DFT results

Within PBEsol, the (110) surface of TaNbRu2 (space group P4/mmm) (8.6 Å film) is found to have a work function of 4.74 eV.
Within RPBE, a sheet of 3R-NbS2 (space group R3m) (3 layers) is found to have a work function of 6.01 eV.
The (10-10) surface of Hf2ZrC3 (space group P-3m1) (11.3 Å film) was studied in r2SCAN+rVV10, where its work function equals 3.92 eV.
The (010) surface of ZrNb3 (space group Cmmm) (7.2 Å film) was studied in PBEsol, where its work function equals 4.55 eV.
Within BLYP, a (010)-oriented surface of NiSi (nickel silicide) (space group Pmmn) (11.4 Å thick) is found to have a work function of 4.25 eV. Experiment gives NiSi (Pnma) a work function of 4.84 eV (approximate value).
Within PBE, a (100)-oriented surface of WVO4 (tungsten vanadium oxide) (space group Cmmm) (10.0 Å thick) is found to have a work function of 4.58 eV.
The (100) surface of rutile VO2 (space group P42/mnm) (4.5 Å film) was studied in PBEsol, where its work function equals 5.43 eV. When VO2 (P21/c) is measured, the work function is 4.81 eV.
Within PW91, a (110)-oriented surface of YInN2 (yttrium indium nitride) (space group P4/mmm) (7.2 Å thick) is found to have a work function of 3.78 eV.
The (101) surface of φ-AgIn2 (space group I4/mcm) (6.7 Å film) was studied in PBEsol, where its work function equals 4.11 eV.
Within LDA, a (100)-oriented surface of Sc3In2N5 (scandium indium nitride) (space group C2/m) (4.6 Å thick) is found to have a work function of 5.33 eV.
A (001) film of TaB (about 8 Å thick, with W for the outermost Ta) was studied in BLYP, where its work function equals 3.91 eV.
a (010)-oriented S-phase MgCuAl2 surface (4.6 Å thick) was studied in PBE+D3, where its work function equals 3.74 eV.
Within PBEsol, a (100)-oriented CaCO surface (space group I4mm) (7.2 Å thick) is found to have a work function of 2.79 eV.
a (11-20)-oriented Bh CoPt surface (space group P-6m2) (9.4 Å thick) was studied in LDA, where its work function equals 5.22 eV.
A (010)-oriented surface of PtPdSi2 (platinum palladium silicide) (space group Pmn21) (5.6 Å thick) was studied in PBEsol, where its work function equals 5.05 eV.
Within PBEsol, a (100)-oriented Ni2GeSi surface (space group Pmn21) (8.5 Å thick) is found to have a work function of 4.80 eV.
The (110) surface of Heusler LiPd2Ge (space group Fm-3m) (4.2 Å film) was studied in PBE, where its work function equals 3.82 eV.
Within r2SCAN, a (11-20)-oriented surface of TaWN2 (tantalum tungsten nitride) (space group P3m1) (9.1 Å thick) is found to have a work function of 4.15 eV.
A substitutional selenium impurity at the chlorine site in a sheet of CrOCl (Se doping level: 25%) was studied in PBE (remark: doubtful), where its work function equals 5.33 eV.
Within PBEsol, the (100) surface of PdPtGe2 (space group Pmn21) (7.3 Å film) is found to have a work function of 4.72 eV.
a (100)-oriented Co2GeSi surface (space group C2/m) (5.8 Å thick) was studied in PBE, where its work function equals 4.43 eV.
A (111)-oriented film of Th-Tl compound ThTl3 (t ≈ 11 Å, outermost Th atoms replaced with Lu) was studied in PBEsol (remark: doubtful), where its work function equals 4.02 eV.
Within PBE, a (010)-oriented surface of Nb-Mn compound NbMn (space group Cmmm) (9.0 Å thick) is found to have a work function of 4.31 eV.
Within PBEsol, a (110)-oriented surface of vaesite (NiS2) (5.9 Å thick) is found to have a work function of 5.13 eV.